crystal & space group & case & functional & result & measured \\
\hline
tetragonal Ag2InGaSe4 & #82 & - & DFT-PBEsol & bulk modulus B 57 GPa & - \\
orthorhombic TaReS2Te2 & #44 & under biaxial strain of +3% in the (010) plane & DFT-r2SCAN & maximum first-shell bond length around tantalum 2.402 angstrom; out-of-plane strain ε_⊥ for the (010) orientation -2.988 % & - \\
hexagonal Y2InGaO6 & #187 & uniaxially strained by +1% along [1-100] & HSE06@PBE & calculated minimum direct energy gap 4.207 eV & - \\
hexagonal NbWMo2S8 & #187 & 0.5 GPa & GFN1-xTB (tight binding) & cell volume per atom 17.0 Å³/atom & - \\
trigonal Co2RuSi6 & #164 & - & MACE-MPA-0 (machine-learned potential) & second-order elastic constant C44 46.85 GPa & - \\
MnGa2S4 & - & two-dimensional crystal, biaxial strain ε_∥ = +2.25% & PW91 & density of states N(E) averaged over approximately E_F ± 0.2 eV 0.272 states/eV per atom; spin polarisation in the vicinity of the Fermi level 17.64 %; highest spin moment of any atom 3.944 Bohr magnetons & - \\
trigonal Hf2NbMoN4 & #156 & under biaxial strain of -0.8% in the (0001) plane & DFT-PBE & out-of-plane strain ε_⊥ for the (0001) orientation 0.474 % & - \\
cubic Nb6InSn & #200 & - & MACE-MPA-0 (machine-learned potential) & longitudinal wave speed c_L in a polycrystal 4.871 km/s; v_t (polycrystal) 2.679 km/s; Debye temperature derived from elastic moduli 333.0 K & - \\
monoclinic GeSi5N8 & #6 & uniaxially strained by -0.75% along [001] & PET-MAD-S 1.6 (machine-learned potential) & cell volume per atom 10.7 Å³/atom & - \\
tetragonal Rb2PtCl4 & #123 & constrained to the Cs2PtCl4 lattice & HSE06@PBE & calculated energy gap 3.60 eV & - \\
cubic CsKSnCl6 & #216 & uniaxially strained by -2.4% along [001] & MS2 & calculated energy gap 3.19 eV & - \\
delafossite CuTaN2 & - & under biaxial strain of -1.6% in the (10-10) plane & PET-OMAD-S (machine-learned potential) & E_strained − E_unstrained 6.358 meV/atom; avg. in-plane stress (+ = tension) -5.807 GPa & - \\
Hf4PtS8TeSe & - & two-dimensional crystal, biaxial strain ε_∥ = +0.75% & DFT-r2SCAN & calculated minimum direct energy gap 0.506 eV & - \\
cubic AlN & #216 & - & DFT (LDA) & Hill shear modulus 123.2 GPa; VRH Young's modulus 309.9 GPa; second-order elastic constant C11 301.3 GPa; second-order elastic constant C12 168.3 GPa; second-order elastic constant C44 186.1 GPa & AlN (P63mc): shear modulus 130 GPa; AlN (hexagonal, P63mc): Young's modulus 308 GPa (ceramic) \\
rhombohedral BiScSeTe2 & #160 & - & PBE+D3(BJ) & crystallographic density D_x 6.787 g/cm³; average nearest-neighbor distance 2.892 angstrom; lattice constant a 4.108 angstrom; lattice parameter c 29.54 angstrom; average distance from the Sc site to its 6 nearest neighbors 2.840 angstrom & - \\
orthorhombic TaNb3P4 & #25 & - & PET-MAD-S 1.6 (machine-learned potential) & Hill shear modulus 98.74 GPa; VRH Young's modulus 248.1 GPa & - \\